Computed values

Crystal  Symmetry  Case  Theory  Remark  Result
monoclinic (P21/c) ZrO2 with Mg on 6.25% of the cation sites and compensating vacancies on 3.12% of the O sites  -  clamped to the polar phase's (111) plane at +2% biaxial strain, in its own lowest orientation, one quasi-random Zr30Mg2O62 cell  r2SCAN+rVV10  not checked against measurements  shortest edge of the pseudocubic cell 4.984 Å; middle edge of the pseudocubic cell 5.150 Å; longest edge of the pseudocubic cell 5.313 Å
the gas-phase reaction SiCl3OCH3 → SiHCl3 + HCHO  -  -  RPBE//PBE0-D3(BJ)  the same calculation in ωB97M-V missed its lab check on main-group barriers  activation enthalpy at 298 K (one step) 304.7 kJ/mol
clean Ru(0001) surface  -  surface Ru atom (bonded to 9 Ru, and to C of the adsorbate; 0.1 Å above the adsorbate-free surface's top heavy atom) beside reacted CoCp(CO)2 (split into C6H5CoO (on Ru) and CO (on Ru)), coverage 0.99 per nm²  PBEsol ΔSCF on r2SCAN+rVV10 geometries  its lab check passed, but had no case like this; other products may be lower  core-level Ru 3d5/2 binding energy (from the Fermi level, calibrated to one measured line) 279.91 eV; core-level Ru 3d5/2 binding-energy shift (relative to the substrate's own line) -0.09 eV
the gas-phase dissociation WO2(NMe2)2⁻ → WO2(NMe2)⁻ + NMe2  -  -  ωB97M-V//ωB97X-D3(BJ)  not checked against measurements  dissociation energy at 0 K 2.61 eV
third intermediate in the aqueous oxidation of the Ge-Si bond of Ge(OH)2F-SiH3 (a cluster model of SiGe) by HO2⁻  -  3 further explicit waters, etchant at 1 mol/L, multistep oxidation; at this point: with the bond broken and nothing in its place  B3LYP-D4/C-PCM  -  Ge-Si distance (bond to the leaving group) 5.076 Å
a regular Al-O bond near the interface of amorphous Al2O3 on amorphous InGaZn4O7  -  1.3 Å into the amorphous Al2O3 from interface 2, total charge 0, reaction: among the atoms of Al-O + HF, a step that breaks Ga-O, In-O, Zn-F, Zn-O, O-Al, O-H, Al-O and Al-O and forms In-O, Zn-O, O-Al, O-H, O-Al, Al-O, Al-F and Al-F  r2SCAN+rVV10  one path at one site in one model; a more direct path may be much lower; more than one step, with one saddle converged; not checked against measurements  forward barrier 1.77 eV; reverse barrier 1.38 eV
α-quartz SiO2  P3221  Pb on Si's site, charge 0  r2SCAN  such values missed their lab check; the frozen core may make Si's shifts 10 to 20% too large  initial-state Si 2p binding-energy shift from the perfect crystal (one atom 3.2 Å from the defect's centre, the lower in value of 2 sorts there) -0.18 eV; initial-state Si 2p binding-energy shift from the perfect crystal (one atom 3.2 Å from the defect's centre, the higher in value of 2 sorts there) -0.11 eV; initial-state Si 2p binding-energy shift from the perfect crystal (mean over 2 atoms 3.3 Å from the defect's centre) -0.16 eV
Al(CH3)Cl2 adsorbed on Mo(321)  -  -  rev-vdW-DF2  some starts fell apart, so it may be short-lived  shortest bond from adsorbate Al to surface Mo 2.64 Å; shortest bond from adsorbate Cl to surface Mo 2.58 Å; Al-C bond length within the adsorbate 2.00 Å; longest C-H bond length within the adsorbate 1.12 Å; longest Al-Cl bond length within the adsorbate 2.46 Å
PtI2 on the Si-terminated PtSi(011) surface (axes b < a < c)  -  -  optB88-vdW//rev-vdW-DF2  the same calculation in rev-vdW-DF2 missed its lab check  adsorption energy (negative if bound) -4.50 eV; formation energy (against Pt(s), HI(g) and H2(g)) -2.89 eV
HfO2  Pca21  vacancy of O next to a vacancy of O, charge -1, spin 1/2, on the O site with 4 Hf at a mean 2.18 Å and the O site with 4 Hf at a mean 2.18 Å, about C1 symmetry, nucleus: Hf with 6 O at 2.09 to 2.33 Å, 3.39 Å from the atom with the most spin  DD-PBE0 on HSE06 geometries  hardly checked against measurements for such a metal; this charge is never the stable one; the electron may be partly the host's own; the orbital term is left out, and may be large; the isotropic part lacks core polarization  isotropic ¹⁷⁷Hf hyperfine coupling a -16.0 MHz; axial ¹⁷⁷Hf hyperfine coupling b (A∥ = a + 2b) -1.72 MHz
dissociation of adsorbed CCHCHCHC into adsorbed CCHCHCC and H on the Al/Ir-terminated IrAl(110) surface  -  -  harmonic transition-state theory on rev-vdW-DF2  this method missed its lab check on barriers  log10 of the forward rate constant in s⁻¹ (200 °C) -6.2; log10 of the forward rate constant in s⁻¹ (300 °C) -2.8; log10 of the forward rate constant in s⁻¹ (400 °C) -0.4; log10 of the backward rate constant in s⁻¹ (300 °C, per site at unit coverages) 1.3
a-Si3N4 with an areal density of 4.3 per nm² for NH2 and 4.3 per nm² for NH  -  MoO2Cl2 adsorbed on a full inhibitor layer of phenol (bound by phenol → C6H5O* + H*; 1.7 per nm²), 1.16 nm² cell  transition-state theory on r2SCAN+rVV10  not checked against measurements; one patch of a glass that a learned potential made; the slab has a lower form; with estimated vibrations  Arrhenius activation energy of molecular desorption (400 °C) 1.36 eV; log10 of the prefactor of molecular desorption in s⁻¹ (400 °C) 17.5; log10 of the rate constant of molecular desorption in s⁻¹ (250 °C) 4.3; log10 of the rate constant of molecular desorption in s⁻¹ (400 °C) 7.2; log10 of the rate constant of molecular desorption in s⁻¹ (550 °C) 9.1
In-Ga-Zn oxide (amorphous, 4:2:3 metal atomic ratio)  -  O atom (bonded to 3 In and 1 Zn at 2.11 to 2.21 Å), defect-free, quenched sample 2  r2SCAN  such values missed their lab check; a learned potential made the glass  quadrupole coupling C_Q of ¹⁷O -3.31 MHz; field-gradient asymmetry η 0.50
gaseous NiCl(OH)  -  name: chloro(hydroxo)nickel  B2GP-PLYP-D3(BJ)//ωB97X-D3(BJ)  not checked against measurements  adiabatic ionization energy 11.15 eV; vertical electron affinity 2.56 eV; adiabatic electron affinity 2.76 eV; anion vertical detachment energy 2.91 eV
amorphous In-Zn oxide (In:Zn = 1:1)  -  O atom (neighbours Zn at 1.92 Å (which has 4 O), Zn at 1.97 Å (4 O), In at 2.09 Å (5 O), Zn at 2.19 Å (5 O); 2.55 Å from the defect) at interstitial H (charge 0; as H on metal; nearest metals Zn at 1.7 Å, Zn at 1.8 Å, In at 2.4 Å, Zn at 3.2 Å and In at 3.3 Å)  LAK on r2SCAN geometries  a learned potential made the glass; the structure isn't a minimum in HSE06; this form is never the stable one in HSE06  isotropic ¹⁷O hyperfine coupling -28.6 MHz; principal ¹⁷O hyperfine value (smallest in size) -3.7 MHz; principal ¹⁷O hyperfine value (middle in size) -4.2 MHz; principal ¹⁷O hyperfine value (largest in size) -77.9 MHz
gaseous EtC≡CEt  -  name: 3-hexyne  ωB97M-V//ωB97X-D3(BJ)  -  vertical ionization energy 9.25 eV; adiabatic ionization energy 8.97 eV
Cr + Pb system (two neutral atoms in free space)  -  lowest electronic state found, spin-unrestricted  scalar-relativistic LDA  unlike r2SCAN's  net number of unpaired spins (1.2 Å apart) 0.00; net number of unpaired spins (1.3 Å apart) 2; net number of unpaired spins (1.4 Å apart) 2; net number of unpaired spins (1.5 Å apart) 2
the Σ13 (320)[001] symmetric tilt grain boundary in fcc Cu  -  -  RPBE  the same calculation in r2SCAN missed its lab check  grain boundary energy 0.687 J/m²
aqueous Si(CH2SiH3)F2-CH2SiH3 + H2O reaction (Si–C cleavage, cluster model of SiC or SiCO)  -  3 further explicit waters, in pure water, direct path with no adduct  ωB97M-V/SMD//B3LYP-D4  this method missed its lab check  gas-phase electronic part of the Gibbs energy barrier at 25 °C 148.5 kJ/mol; continuum solvation part of the Gibbs energy barrier at 25 °C -26.1 kJ/mol; zero-point part of the Gibbs energy barrier at 25 °C -1.3 kJ/mol; thermal enthalpy part of the Gibbs energy barrier at 25 °C -2.9 kJ/mol; entropic (-TΔS) part of the Gibbs energy barrier at 25 °C 52.0 kJ/mol
thermal-mode ALD of Al3Ti, step 1 TiF4, step 2 AlH(CH3)2, on the Al-terminated Al3Ti(110) growth surface  -  doses: 10 Pa for 2 s then 100 Pa for 10 s, with 5 s purges  a mean-field microkinetic model on rev-vdW-DF2 (worse than guessing on published processes)  this model missed its lab check; saturation is unsure, as dense layers rebuild the surface; the cycles deposit an excess of the co-reactant's metal, off the film's composition, with solid C favoured; the amount may depend on the film's assumed reach; the co-reactant alone keeps depositing its own metal; the outcome rests on a by-product's vapour pressure, which is very unsure  net Al growth per cycle (300 °C) 490000 atoms/nm²; net Ti growth per cycle (300 °C) 4.3 atoms/nm²; net Al growth per cycle (400 °C) 1.8e+06 atoms/nm²; net Ti growth per cycle (400 °C) 1.7 atoms/nm²
gaseous BCl3(NHMe2)  -  name: trichloro(dimethylamine)boron  ωB97M-V without VV10//ωB97X-D3(BJ)  -  dipole moment 6.49 D
net ALD reaction Ni(CO)4(g) + 2 SiH4(g) → NiSi2(s) + 4 H2(g) + 4 CO(g)  -  -  rev-vdW-DF2  this method missed its lab check, putting depositions too far uphill  electronic reaction energy 1.41 eV; reaction free energy with each gas at 1 bar (200 °C) -1.78 eV; reaction free energy with each gas at 1 bar (300 °C) -2.38 eV; reaction free energy with each gas at 1 bar (400 °C) -2.99 eV
amorphous In-Zn mixed oxide with a molar In-to-Zn ratio of 1:2  -  Zn atom (bonded to 5 O at 2.00 to 2.30 Å), defect-free, quenched sample 2  HSE06 on r2SCAN geometries  such values missed their lab check; a learned potential made the glass  quadrupole coupling C_Q of ⁶⁷Zn 17.1 MHz
the first intermediate in the aqueous oxidation of the Si-Si bond of SiH(SiH3)F-SiH3 (a cluster model of silicon) by HO2⁻  -  3 further explicit waters, etchant at 1 mol/L, multistep oxidation; at this point: adduct  ωB97M-V/SMD//B3LYP-D4  -  Si-Si Wiberg bond order (bond to the leaving group) 0.96; intrinsic atomic orbital charge on the central Si 0.74 e; intrinsic atomic orbital charge on the leaving Si 0.35 e; Si-O Wiberg bond order (new bond) 0.29